DFT results

When Vac_Y (q = 0) in YSc₂InN₄ [R3m, No. 160] (32-site supercell, all Δμ = 0 relative to the elemental phases) is calculated with BLYP (remark: doubtful: it includes the strain energy of another functional's geometry), the E_form is 7.23 eV.

When a 2D form of berndtite (stannic sulfide) [P3̄m1, No. 164] (number of layers: 1) is calculated with DFT-LDA, the ionisation energy is 6.91 eV. When SnS2 (P-3m1) is measured, the ionisation energy is 6.44 eV (single crystal, 300 K, slight surface contamination, possible band bending, XPS).

When In4PAs3 [Pm] is calculated with DFT (PBE), the theoretical band gap Eg is 0.00 eV.

We ran EAM (force field) on the (101) surface of L10 PdPt [P4/mmm] (9.1 Å film) and found that its E_surf is 1.90 J/m2.